First-principles data

We ran DFT-r2SCAN on Ru$_{4}$BeSi$_{2}$ [Pnma] and found that its density is 9.13 g/cc, its formation energy ΔE$_{cp}$ relative to the most competing phases is 77 meV atom⁻¹, its cohesive energy of the solid is 5.92 eV/atom and its DOS at E$_{F}$ is 0.82 per eV per atom.